{"formula": "monoclinic BaN₃Cl", "sg": "P2₁/m, monoclinic", "xc": "HSE06", "mean bond length at the Ba site for 14-fold coordination [Å]": 3.283}
{"formula": "tetragonal LiNa₂SbS₄", "sg": "P4̄2m, tetragonal", "xc": "TM", "remark": "doubtful", "hole eff. mass (directional harmonic avg.) [m0]": 3.753}
{"formula": "hexagonal Zn₃PtMg₃Ge₂", "sg": "P6̄2m, hexagonal", "xc": "r2SCAN-L", "DOS within ~0.2 eV of EF [states/eV per atom]": 0.275}
{"formula": "ScHf3Nb2", "sg": "P-62m", "xc": "PBEsol+DMFT", "max. long-lived d moment (PM state) [Bohr magnetons]": 0.207, "maximum instantaneous local moment of a d shell [Bohr magnetons]": 1.796, "mass enhancement m*/m": 1.082}
{"formula": "trigonal ordered GeTe₁.₇₅Se₀.₂₅", "sg": "P3m1, trigonal", "xc": "PBEsol", "enthalpy of formation [eV atom⁻¹]": 0.0}
{"formula": "orthorhombic Pb₂Cs₂I₅Br", "sg": "Amm2, orthorhombic", "xc": "PBEsol", "hole eff. mass (directional harmonic avg.) [m0]": 0.200, "frequency of the highest optical mode at Γ in the computed cell [cm⁻¹]": 125.3}
{"formula": "triclinic ordered PtI₀.₅Br₁.₅", "sg": "P1, triclinic", "case": "biaxially strained by -3% in the (001) plane, cell otherwise fixed", "xc": "HSE06", "calculated energy gap [eV]": 2.3}
{"formula": "tetragonal Sr₂K₂AsP", "sg": "P4̄m2, tetragonal", "xc": "r²SCAN", "remark": "without LO-TO splitting", "highest optical phonon frequency at Γ [cm⁻¹]": 201}
{"formula": "trigonal Sn₂PbSSe₂", "sg": "P3̄m1, trigonal", "xc": "PET-MAD-S 1.6 (machine-learned potential)", "enthalpy of formation [eV atom⁻¹]": -0.5}
{"formula": "monoclinic LaSrO₄", "sg": "Cm, monoclinic", "case": "+2.25% biaxial strain parallel to (100)", "xc": "r²SCAN", "calculated energy gap [eV]": 0.0}
{"formula": "orthorhombic Au₂GeSSe₂", "sg": "Cmc2₁, orthorhombic", "xc": "PBEsol", "remark": "without LO-TO splitting", "highest optical phonon frequency at Γ [cm⁻¹]": 375}
{"formula": "orthorhombic Al₅Nb₃", "sg": "Pmmm, orthorhombic", "xc": "HSE06", "remark": "doubtful: it includes the strain energy of another functional's geometry", "enthalpy of formation [eV atom⁻¹]": -0.4}
{"formula": "orthorhombic Al₄RhTi", "sg": "Cmmm, orthorhombic", "xc": "MS1", "DOS within ~0.2 eV of EF [states/eV per atom]": 0.629}
{"formula": "hexagonal boron bromide (BBr₃)", "sg": "P6₃/m, hexagonal", "case": "at 3 gigapascals", "xc": "r2SCAN+D3(BJ)", "frequency of the lowest Γ-point optical mode (negative values denote imaginary frequencies) [cm⁻¹]": 49.72}
{"formula": "trigonal SnMgS₂", "sg": "P3m1, trigonal", "xc": "r²SCAN", "crystallographic density Dx [g/cm^3]": 3.466, "average distance from each atom to its closest neighbor [Å]": 2.525, "lattice parameter a [Å]": 4.010, "lattice constant c [Å]": 7.124, "average first-shell bond length around the S site [Å]": 2.567}
{"formula": "trigonal AlGa₂Cu₂", "sg": "P3̄m1, trigonal", "xc": "LDA", "enthalpy of formation [eV atom⁻¹]": -0.1}
{"formula": "cubic CuBe₅", "sg": "F4̄3m, cubic", "xc": "TPSS", "enthalpy of formation [eV atom⁻¹]": -0.1}
{"formula": "tetragonal vanadium(II) oxide (VO)", "sg": "P4/nmm, tetragonal", "case": "shear strain of +2.25% between the [100] and [001] directions", "xc": "LDA", "DOS within ~0.2 eV of EF [states/eV per atom]": 0.664, "⟨vF⟩ [10⁵ m/s]": 3.705, "energy relative to the unstrained structure [meV atom⁻¹]": -0.360, "shearing stress (τ) [GPa]": -0.307}
{"formula": "tetragonal Ru₂TbB₂", "sg": "I4/mmm, tetragonal", "case": "-1.5% strain along the [110] axis, no transverse cell relaxation", "xc": "r²SCAN", "net magnetization [Bohr magnetons per atom]": 1.2}
{"formula": "K2SrSnS4", "sg": "I-42m", "case": "-3% biaxial strain in the (001) plane", "xc": "HSE06", "calculated energy gap [eV]": 3.5}
{"formula": "trigonal Sr₂RaSe₃", "sg": "P3̄m1, trigonal", "xc": "r2SCAN+D3(BJ)-ATM", "hole eff. mass (directional harmonic avg.) [m0]": 0.553}
{"formula": "trigonal InCsTe", "sg": "P3m1, trigonal", "xc": "RPA@r2SCAN", "enthalpy of formation [eV atom⁻¹]": -0.7}
{"formula": "tetragonal ordered Mg₀.₈Zn₀.₂O", "sg": "I4/mmm, tetragonal", "case": "+1.2% biaxial strain parallel to (001)", "xc": "PBEsol", "remark": "without LO-TO splitting", "highest optical phonon frequency at Γ [cm⁻¹]": 638}
{"formula": "Sc2AuAl", "sg": "P4/mmm", "xc": "HSE06", "remark": "without LO-TO splitting", "highest optical phonon frequency at Γ [cm⁻¹]": 265}